compound & symmetry & theory & refractive index at 589 nm (across c) & refractive index at 589 nm (along c) \\
\hline
KCr3(SO4)2(OH)6 & R-3m & r2SCAN+U shifted to the HSE06 gap & 1.74 & 1.71 \\